DFT results

wz-ZnO with a cation-site Ca concentration of 8.33% ((0001) film, -1% biaxial strain, one Zn44Ca4O48 SQS) was studied in LDA (remark: not checked against measurements), where its piezoelectrically stiffened longitudinal sound velocity along the c axis equals 6.53 km s⁻¹.

wz-Al0.67Sc0.33N with a cation-site B concentration of 8.33% ((0001) film, +1% biaxial strain, one Al28Sc16B4N48 SQS) was studied in r²SCAN (remark: not checked against measurements), where its piezoelectrically stiffened longitudinal sound velocity along the c axis equals 8.11 km s⁻¹.

calcium- and titanium-codoped wurtzite GaN, with 16.7% and 16.7% of cation sites occupied, respectively (zero stress, one Ga32Ca8Ti8N48 special quasirandom structure (SQS)) was studied in LDA (remark: not checked against measurements), where its piezoelectrically stiffened longitudinal sound velocity along the c axis equals 7.00 km s⁻¹.

wurtzite Al0.67Sc0.33N with Lu on 2.08% of the cation sites (stress-free, one quasi-random Al31Sc16LuN48 cell) was studied in LDA, where its piezoelectrically stiffened longitudinal sound velocity along the c axis equals 8.23 km s⁻¹.

Within PBEsol, wz-GaN with a cation-site Sb concentration of 16.7% (zero stress, one Ga40Sb8N48 special quasirandom structure (SQS)) (remark: not checked against measurements; the gap is narrow, which makes responses unsure) is found to have a piezoelectrically stiffened longitudinal sound velocity along the c axis of 6.74 km s⁻¹.

wz-Al0.83Sc0.17N with a cation-site Ga concentration of 33.3% (zero stress, one Al24Ga16Sc8N48 special quasirandom structure (SQS)) was studied in r2SCAN+rVV10, where its piezoelectrically stiffened longitudinal sound velocity along the c axis equals 8.79 km s⁻¹.

zinc- and silicon-codoped wurtzite AlN, with 8.33% and 8.33% of cation sites occupied, respectively ((0001) film, +2% biaxial strain, one Al40Zn4Si4N48 SQS) was studied in LDA (remark: not checked against measurements), where its piezoelectrically stiffened longitudinal sound velocity along the c axis equals 10.03 km s⁻¹.

Within r²SCAN, wz-Al0.75Sc0.25N with a cation-site Y concentration of 16.7% ((0001) film, -2% biaxial strain, one Al28Sc12Y8N48 SQS) (remark: not checked against measurements) is found to have a piezoelectrically stiffened longitudinal sound velocity along the c axis of 8.26 km s⁻¹.

wurtzite AlN with Sc on 41.7% of the cation sites, with the dopants confined to every second basal plane (stress-free, Al28Sc20N48 cell) was studied in r2SCAN+rVV10, where its piezoelectrically stiffened longitudinal sound velocity along the c axis equals 8.69 km s⁻¹.

Within LDA, ZnO (wurtzite), La content 4.17% of cation sites, compensating cation vacancies 2.08% of cation sites (zero stress, one Zn45La2O48 special quasirandom structure (SQS)) (remark: not checked against measurements) is found to have a piezoelectrically stiffened longitudinal sound velocity along the c axis of 6.14 km s⁻¹.

wurtzite GaN with Zn on 33.3% of the cation sites and Ta on 16.7% of the cation sites (stress-free, one quasi-random Ga24Zn16Ta8N48 cell) was studied in HSE06 (remark: not checked against measurements), where its piezoelectrically stiffened longitudinal sound velocity along the c axis equals 6.10 km s⁻¹.

Within LDA, wurtzite-structure ZnO ((0001) thin film under -1% biaxial strain) (remark: not checked against measurements) is found to have a piezoelectrically stiffened longitudinal sound velocity along the c axis of 6.78 km s⁻¹.